Calculated properties

| crystal | case | theory | remark | frozen-atom removal energy (to take neutral SiF far away with every atom frozen) [eV] |
|---|---|---|---|---|
| H-terminated Si(100)-(2×1) (initially one H per dimer atom) with 5.1 H atoms per nm² replaced by F | recoil ejection of SiF from the surface, kick along the outward normal to the group SiF as a whole, which has 3 Si-Si bonds to the surface and whose Si lies 1.52 Å below the highest atom, 1.18 nm² cell at 0 K | RPBE on r2SCAN geometries | the same calculation in r2SCAN missed its lab check on differences between elements' cohesive energies | 5.61 |